When a lone Mo adatom on 1.5% biaxially compressed Cu(100) is calculated with r2SCAN+rVV10, the minimum adatom–Cu distance at the TS of the lowest-barrier hop is 2.50 Å, the perpendicular height at the transition state for the most favourable hop, referenced to the clean surface's highest atom is 2.06 Å, the Bader charge in the transition state (TS) of the easiest hop is 0.36 e and the absolute Hirshfeld spin moment of the adatom at the saddle point of the easiest hop is 4.37 μ_B.